DFT results

With RPBE, we obtain for Mo substituting for W at the (112)[1-10] symmetric tilt grain boundary in C11b WSi2 (one solute atom per 0.82 nm²) (remark: not checked against measurements) a segregation energy at the most stable site, relative to a substitutional site in bulk WSi₂ (negative = favorable segregation) of -0.01 eV.